First-principles data

[optB88-vdW] TiWO5 (space group Pm), -2% biaxial strain in the (001) plane: mh* (harmonic average over directions) = 1.830 m₀
[GGA-PBE] tantalum niobium vanadium oxide Ta₂NbVO₁₀ (space group Pm), +1% biaxial strain in the (100) plane: mh* (harmonic average over directions) = 2.892 m₀, E_strain = 3.172 meV per atom, ⟨σ∥⟩ (tension positive) = 3.922 GPa
[GLLB-SC] titanium tin oxide TiSnO₄ (space group Pnc2), -0.8% uniaxial strain along [010] (remark: doubtful): mh* (harmonic average over directions) = 2.092 m₀
[WC] magnesium zinc oxide MgZnO₂ (space group P3m1), +1% biaxial strain in the (0001) plane: mh* (harmonic average over directions) = 0.801 m₀
[r2SCAN+D3(BJ)] β-Ge3N4 (space group P63/m), +2% biaxial strain in the (0001) plane, other dimensions held (remark: doubtful): mh* (harmonic average over directions) = 3.553 m₀
[mBJ] KScAg4O4 (space group I-4m2), at 20 GPa: mh* (harmonic average over directions) = 1.605 m₀
[GGA-PBEsol] SrGe₆N₈ (space group Imm2): mh* (harmonic average over directions) = 1.311 m₀
[GGA-PBE] magnesium zinc aluminum nitride Mg₃Zn₃Al₄N₈ (space group C2) (remark: doubtful): mh* (harmonic average over directions) = 1.119 m₀